When the Sr$_{\mathrm{Ba}}$ defect (site 2 of 3) in Ba$_5$La$_3$S$_8$ (No. 166) (1 of 10 replaced) is calculated with HSE, the DOS near E$_F$ (about ±0.4 eV) is 0.279 states/eV per atom.

When the V$_{\mathrm{Y}}^{0}$ defect in SrCa$_2$YPt (No. 123) (30-atom host supercell) is calculated with r²SCAN+D3(BJ), the DOS near E$_F$ (about ±0.4 eV) is 0.818 states/eV per atom.

When Zr substituting for V (12-fold site) in V3Mo3B4 (C2) (1 in 9) is calculated with HSE, the DOS near E$_F$ (about ±0.4 eV) is 0.313 states/eV per atom.

When the V$_{\mathrm{Bi}}^{0}$ defect (10-fold site) in YRh$_2$Bi$_2$ (No. 59) (30-atom host supercell) is calculated with GGA-PBEsol, the DOS near E$_F$ (about ±0.4 eV) is 0.583 states/eV per atom.